First-principles data

compound, space group, case, theory, remark, result
anatase TiO2, I41/amd, Mn on Ti's site, DD-RSH-CAM, -, "distance from the Mn atom to its nearest neighbour, O (charge +3) 1.84 Å; displacement of the Mn atom from the lattice site (charge +3) 0.06 Å; distance from the Mn atom to its nearest neighbour, O (charge +2) 1.82 Å; displacement of the Mn atom from the lattice site (charge +2) 0.10 Å; distance from the Mn atom to its nearest neighbour, O (charge +1) 1.83 Å; displacement of the Mn atom from the lattice site (charge +1) 0.10 Å"
indium gallium zinc oxide, "R3m, no. 160", Ga-site Mn (Mn_{Ga}), DD-RSH-CAM, this charge state isn't settled, "distance from the Mn atom to its nearest neighbour, O (charge +4) 1.75 Å; displacement of the Mn atom from the lattice site (charge +4) 0.00 Å; distance from the Mn atom to its nearest neighbour, O (charge 0) 1.90 Å; displacement of the Mn atom from the lattice site (charge 0) 0.00 Å"
disilicon dinitride oxide, "Cmc2_1, no. 36", Si-site Mn (Mn_{Si}), HSE06, -, "distance from the Mn atom to its nearest neighbour, O (charge +1) 1.68 Å; displacement of the Mn atom from the lattice site (charge +1) 0.06 Å; distance from the Mn atom to its nearest neighbour, O (charge 0) 1.77 Å; displacement of the Mn atom from the lattice site (charge 0) 0.13 Å; distance from the Mn atom to its nearest neighbour, O (charge -1) 1.81 Å; displacement of the Mn atom from the lattice site (charge -1) 0.20 Å"